DFT results

According to r2SCAN+rVV10, the reaction Ge-S + HBr → Ge-Br + H-S of one molecule with one Ge-S bond in amorphous GeS2 network (at one 2.21 Å bond picked for a low transition state, with the attacked Ge bonded to 4 S, and the leaving S to 2 Ge at an angle of 99° to the bond, with the molecule beside it, before it reacts) (remark: a learned potential made the glass) has a Ge(attacked)–S(leaving) distance of 2.21 Å, a Ge(attacked)–Br(molecule) distance of 3.84 Å, a Br(molecule)–H(transferred) distance of 1.47 Å and a S(leaving)–H(transferred) distance of 4.99 Å.